Compound & System & Functional & Remark & Result \\
\hline
Ru(0001) with a quarter monolayer of atomic oxygen adsorbed at hcp hollows in a (2×2) arrangement & surface Ru atom (bonded to O and 9 Ru, and to Cl of the adsorbate; 1.1 Å below the adsorbate-free surface's top heavy atom; one of 2 alike) beside reacted MoO2Cl2 (split into ClMoO2 (on O and Ru) and Cl (on Ru)), surface concentration Γ = 0.99 nm⁻² & r2SCAN ΔSCF on r2SCAN+rVV10 geometries & its lab check passed, but had no case like this; other products may be lower & core-level Ru 3d5/2 binding energy (from the Fermi level, calibrated to one measured line) 280.14 eV; core-level Ru 3d5/2 binding-energy shift (relative to the substrate's own line) 0.15 eV; initial-state part of the Ru 3d5/2 shift (relative to the substrate's own line) 0.19 eV; final-state (screening) part of the Ru 3d5/2 shift (relative to the substrate's own line) -0.04 eV \\
bare Mo(110) surface & Ru atom (in C5H5Ru; bonded to 5 C, and to 4 Mo of the surface) of the adsorbed product of the step RuCp2 → Ru(C5H5)* + C5H5*, surface concentration Γ = 0.89 nm⁻² & RPBE ΔSCF on r2SCAN+rVV10 geometries & its lab check passed, but had no case like this; its calibration, in a metal, may not carry over; the product may have lower forms; less sure for a transition metal in a compound & core-level Ru 3d5/2 binding energy (from the Fermi level, calibrated to one measured line) 279.57 eV \\
bare RuAl(110) & surface Ru atom (bonded to 6 Al and 4 Ru, and to Si of the adsorbate; 0.1 Å above the adsorbate-free surface's top heavy atom) beside reacted SiH2 (split into SiH (on Ru) and H (on Ru)), coverage 1.00 per nm² & PBEsol ΔSCF on r2SCAN+rVV10 geometries & its lab check passed, but had no case like this; its calibration, in a metal, may not carry over; other products may be lower & core-level Ru 3d5/2 binding energy (from the Fermi level, calibrated to one measured line) 278.87 eV \\
Ir(111), with a quarter layer of O in fcc hollows (2×2) & Ru atom (in C5H5Ru; bonded to 5 C, and to O and 3 Ir of the surface) of the adsorbed product of the step RuCp2 → Ru(C5H5)* + C5H5*, coverage 0.98 per nm² & PBEsol ΔSCF on r2SCAN+rVV10 geometries & its lab check passed, but had no case like this; its calibration, in a metal, may not carry over; the product may have lower forms; less sure for a transition metal in a compound & core-level Ru 3d5/2 binding energy (from the Fermi level, calibrated to one measured line) 279.89 eV \\